DFT results

ωB97M(2)//PBE0-D3(BJ) run on gas-phase reaction Y(MeCp)3 + HF → Y(MeCp)2F + MeCpH (remark: not checked against measurements) finished: reaction enthalpy at 298 K = -41.7 kJ/mol
ωB97M-V//PBE0-D3(BJ) in PySCF run on the gas-phase reaction Al(CH3CH(CH3)O)(N(CH3)2)2 → Al(CH3CH(CH3)O)(N(CH3)2) + N(CH3)2 (remark: not checked against measurements) finished: reaction enthalpy at 298 K = 390.5 kJ/mol
PBE0-D3(BJ)//ωB97X-D3(BJ) run on bimolecular gas-phase addition step SiH2Cl2 + MoO2F2 → MoO(SiH2ClO)ClF2 (remark: not checked against measurements) finished: reaction enthalpy at 298 K = -47.9 kJ/mol
ωB97M-V//PBE0-D3(BJ) run on gas-phase reaction Al(CH3CH(CH2)CH3)2(EtCp) → Al(CH3CH(CH2)CH3)(EtCp)(CH3) + CH3CHCH2 (remark: not checked against measurements) finished: reaction enthalpy at 298 K = 82.0 kJ/mol
r²SCAN-D4//ωB97X-D3(BJ) run on gas-phase reaction Al(CH3CH(CH3)O)(CH3)2 + cyclo[OSiH2OSiH2] → Al(OSiH2OSiH2CH3)(CH3CH(CH3)O)(CH3), second reactant: a molecular model of a siloxane ring of two Si; surface modeled: silica (remark: not checked against measurements; the new group bends back onto the metal, which a surface may not allow) finished: reaction enthalpy at 298 K = -201.2 kJ/mol
PW6B95-D3(BJ)//ωB97X-D3(BJ) run on gas-phase ligand exchange between SiH2Cl2 and AlCl3 to form SiHCl3 and AlHCl2 (remark: not checked against measurements) finished: reaction enthalpy at 298 K = 50.9 kJ/mol
r²SCAN-D4//ωB97X-D3(BJ) run on gas-phase ligand exchange between Rh(CH2CHCH2)(CO)2 and AlCl3 to form RhCl(CO)2 and Al(CH2CHCH2)Cl2 (remark: not checked against measurements) finished: reaction enthalpy at 298 K = 164.1 kJ/mol
ωB97M-V//PBE0-D3(BJ) in PySCF run on gas-phase reaction Al(iPr-amd)Cl2 → Al(CH3CH(CH3)NC(CH3)NCHCH3)Cl2 + CH3, iPr-amd: N,N'-diisopropylacetamidinate (remark: not checked against measurements) finished: reaction enthalpy at 298 K = 331.3 kJ/mol
PW6B95-D3(BJ)//ωB97X-D3(BJ) run on silylation channel of the gas-phase PtCl2(CO)2 + SiH2Cl2 reaction leading to Pt(SiHCl2)Cl(CO)2 + HCl (remark: not checked against measurements) finished: reaction enthalpy at 298 K = -31.0 kJ/mol
r²SCAN-D4//PBE0-D3(BJ) run on gas-phase reaction Ir(thd)(C2H4)2 + NH3 → Ir(NH2)(C2H4)2 + Hthd, thd: 2,2,6,6-tetramethyl-3,5-heptanedionato (remark: not checked against measurements) finished: reaction enthalpy at 298 K = 163.7 kJ/mol
r²SCAN-D4//PBE0-D3(BJ) run on gas-phase reaction Mo(CO)6 → Mo(CO)5 + CO (remark: the same calculation in ωB97M-V missed its lab check) finished: reaction enthalpy at 298 K = 170.4 kJ/mol
ωB97M(2)//PBE0-D3(BJ) run on gas-phase reaction RhH(CO)4 → RhH(CO)3 + CO (remark: not checked against measurements) finished: reaction enthalpy at 298 K = 84.8 kJ/mol